Simulation summary

mBJ gives Sr2HfTiO6 [Amm2] a conduction-band effective mass of 3.17 m_e.